TlCa2BiO6 in R3 / r²SCAN / density: 6.79 g/cm³ / energy above competing phases: -13 meV/atom / cohesive energy: 4.44 eV/atom
NaSr2GdO4 in Cmmm / r²SCAN / density: 5.44 g/cm³ / energy above competing phases: 18 meV/atom / cohesive energy: 5.45 eV/atom
Zn3In2O6 in R3m / r²SCAN / density: 6.19 g/cm³ / energy above competing phases: 84 meV/atom / cohesive energy: 4.04 eV/atom
PtBe in Pm-3m / GGA-PBE / density: 14.70 g/cm³ / cohesive energy: 5.37 eV/atom / states at Fermi level: 0.45 per eV per atom